Calculated properties

Formula	Symmetry	Method	Result
TaNb3Se2	P4mm	TPSS	density of states within about 0.2 eV of the Fermi level 0.617 states/eV per atom
Al3NPAs	P3m1, #156	r2SCAN0	theoretical band gap 1.16 eV